Task: estimate the r2SCAN+SOC result for Ti5WZn2 in I4/mmm.
Answer: mean density of states in a window of roughly ±0.4 eV centred on EF 1.205 states/eV per atom

Q: What does r²SCAN give for Br substituting for Se (next to 3 Ca and 3 La) in Ca2LaSe3 in P-3m1 (1 in 12)?
A: The mean density of states in a window of roughly ±0.4 eV centred on EF is 0.307 states/eV per atom.

Q: What does WC give for monoclinic LaY2Ni9 in C2/m?
A: The mean density of states in a window of roughly ±0.4 eV centred on EF is 1.028 states/eV per atom.

Task: estimate the GGA-PBEsol result for Rh substituting for Si in Nb3Si2 in P4/mbm (1 in 12).
Answer: mean density of states in a window of roughly ±0.4 eV centred on EF 0.524 states/eV per atom